Calculated properties

At the DFT-LDA level, a Pb<sub>Ti</sub> center in NaTiO<sub>2</sub> (R3m, No. 160) (1-in-7 replacement) shows a density of states within about 0.4 eV of the Fermi level of 0.432 states/eV per atom.
At the MACE-MPA-0 (machine-learned potential) level, FeTi<sub>2</sub>S<sub>4</sub>(001) (C2/m, No. 12) (slab thickness = 15.0 Å) shows a surface energy of 1.28 J/m².
At the HSE06@PBE level, GeSiN<sub>2</sub>O (Cm, No. 8) shows a calculated widest gap near the Fermi level of 4.905 eV and a calculated gap between filled and empty levels of 4.905 eV.
At the r²SCAN level, the (100) surface of matlockite-type SrFBr (P4/nmm) (6.3 Å film) shows a mean distance to the nearest neighbour of 2.690 Å, a distance between the film's outermost nuclei of 4.412 Å and a shortest distance between two atoms of 2.378 Å.
According to GGA-PBE, a neutral V<sub>C</sub> center in a sheet of GeC (32-atom supercell) (remark: doubtful: the moment doesn't fit the electron count, so bands are partly filled on this k-mesh) has a net spin moment of the cell of 0.500 μB and a largest spin moment on one atom of 0.039 μB.
According to GGA-PBE, Nb<sub>2</sub>Cr<sub>2</sub>CN(110) (P4mm, No. 99) (slab thickness = 8.6 Å) (remark: doubtful: it includes the strain energy of another functional's geometry) has a surface energy of 1.85 J/m².
According to PBE+SOC, a sheet of BiSc3Se2Te2S2 (remark: doubtful) has an electron affinity of 5.08 eV.
At the HSEsol level, ordered Si<sub>0.5</sub>Ge<sub>0.5</sub>(11-20) (P-3m1, No. 164) (7.9 Å film with H-terminated surfaces) shows a calculated band gap of 2.05 eV. When Si0.5Ge0.5 (alloy, amorphous) is measured, the optical gap is 1.43 eV (film, hydrogenated a-Si,Ge:H, about 50 at.% Ge, magnetron sputtered, Tauc plot).
According to HSE, a sheet of ZrSnS4 (P2/m) (3 layers) has an electron affinity of 6.22 eV.
At the r²SCAN level, a neutral H<sub>i</sub> center in KSrNbPO<sub>6</sub> (F-43m, No. 216) (40-atom supercell) shows a density of states within about 0.4 eV of the Fermi level of 0.328 states/eV per atom.
At the GGA-PBEsol level, a P<sub>O</sub> center (next to 1 Pd) in Ba<sub>2</sub>PdO<sub>3</sub> (Immm, No. 71) (1-in-15 replacement) shows a density of states within about 0.4 eV of the Fermi level of 0.320 states/eV per atom.
According to PET-OMat-S (machine-learned potential), PtPdGe<sub>2</sub> (Pmn2<sub>1</sub>, No. 31) has a volume of 16.8 Å³ per atom.
According to HSEsol, the (11-20) surface of InAl2P2As (P3m1) (4.0 Å film) has an electron affinity of 3.52 eV.
According to PET-OMAD-S (machine-learned potential), chalcopyrite AgInS<sub>2</sub>(110) (slab thickness = 8.2 Å) has a surface energy of 0.39 J/m².
At the GGA-PBEsol level, HfTiC(11-20) (R3m, No. 160) (slab thickness = 6.3 Å) shows a density of states within about 0.2 eV of the Fermi level of 0.975 states/eV per atom.
According to GGA-PBEsol, a neutral Ge vacancy (site 2 of 2) in Ge2SiN4 (Cc) (28-atom cell) has a net spin moment of the cell of 3.999 μB and a largest spin moment on one atom of 0.485 μB.